Computed values

Within r2SCAN, the potassium silver antimonide K$_3$Ag$_3$Sb$_2$ (R$\bar{3}$m, no. 166) is found to have an incompressibility of 22 GPa.

Cs4HBr3 (Cmmm) was studied in PBEsol, where its incompressibility equals 11 GPa.

Within EAM (force field), Ti$_6$Ni$_3$AgAl$_2$ intermetallic (I4mm, no. 107) is found to have an incompressibility of 93 GPa.

Zn$_3$Al$_5$ intermetallic (R$\bar{3}$m, no. 166) was studied in r2SCAN, where its incompressibility equals 89 GPa.

Within PET-OMat-S+D3(BJ) (machine-learned potential), Bi$_3$Sb$_3$S$_2$Te$_7$ (P1, no. 1) (remark: doubtful) is found to have an incompressibility of 37 GPa.

Within SevenNet-0 (machine-learned potential), Cs2RbMg12As9 (Cmmm) is found to have an incompressibility of 22 GPa.

Within SevenNet-l3i5 (machine-learned potential), RbKNaCuF6 (F-43m) is found to have an incompressibility of 44 GPa.

CuAgIn$_4$As$_2$Te$_4$ (C222, no. 21) was studied in r2SCAN, where its incompressibility equals 49 GPa.